Task: estimate the detailed balance with unit sticking on r2SCAN+rVV10//rev-vdW-DF2 result for CH3 adsorbed on Al-terminated Ni2Al3(10-11) (remark: the same calculation in rev-vdW-DF2 missed its lab check on binding energies).
Answer: log10 of the rate constant for desorption in s⁻¹ at 200 °C -10.2, log10 of the rate constant for desorption in s⁻¹ at 300 °C -5.7 and log10 of the rate constant for desorption in s⁻¹ at 400 °C -2.6